DFT results

Compound  Space group  Method  Remark  Energy of mixing from Ga3P2Sb and In3P2Sb in the Cm structure [meV/atom]
InGa₂P₂Sb  Cm  HSE06 hybrid DFT  doubtful: it includes the strain energy of another functional's geometry  18.48